Calculated properties

formula & space group & case & functional & remark & formation energy at the VBM for charge state +2 [eV] & formation energy at the VBM for charge state +1 [eV] & formation energy at the VBM for charge state 0 [eV] \\
\hline
Mg$_4$ZrN$_4$ & P-1, no. 2 & zirconium antisite on the magnesium site (Zr$_\text{Mg}$), Wyckoff position 2i (0.24, 0.55, 0.93), at the chemical potential limit that most favours the defect & r2SCAN with HSE06 band edges & further charges may be stable & -3.17 & -0.87 & 1.51 \\